formula  system  theory  remark  result
a free-standing (112) film of 8 cation layers cut from tetragonal (P42/nmc) HfO2  indexed on a 3.6 × 3.6 × 5.2 Å cell, with 3 × (O added as a peroxide) on each face per 36 Å² cell  LDA on r²SCAN+rVV10 geometries  not checked against measurements; the bare film is only metastable; it may have no barrier to the lower form; only metastable  energy of the peroxide-bearing film minus that of the bare film and the O2 consumed, per added O -0.047 eV
a free-standing (101) film of 5 cation layers cut from tetragonal (P42/nmc) Hf0.5Zr0.5O2  indexed on a 3.6 × 3.6 × 5.2 Å cell, Hf and Zr in alternate planes, with 2 × (O replaced by NH) on each face per 45 Å² cell  r²SCAN on r²SCAN+rVV10 geometries  not checked against measurements; the bare film is only metastable  reaction energy relative to the bare film per O replaced by NH, with NH3 consumed and H2O released (negative if favorable) 1.022 eV
a free-standing (101) film of 6 cation layers cut from polar orthorhombic (Pca21) ZrO2  polar axis c, 1×2 cell, with 1 × (O²⁻ added on the positive face and O²⁻ taken off on the negative face) per 74 Å² cell  one-shot HSE06 on r²SCAN+rVV10 orbitals and geometries  not checked against measurements; the bare film is only metastable  reaction energy per pair of charges placed on the surfaces, relative to the clean slab (negative if favourable) -0.922 eV; ionisation potential shift relative to the clean slab (measured from the bulk valence band maximum, averaged over the two faces) 0.14 eV